Y2GaSn (P21/m) (face: (1 0 -1), rich: Sn) was studied in r²SCAN+rVV10, where its (10−1) surface energy γ for the lowest-energy termination at the tin-rich limit equals 1.02 J/m² and its work function Φ of the lowest-energy (10−1) surface termination at the Sn-rich limit equals 2.84 eV.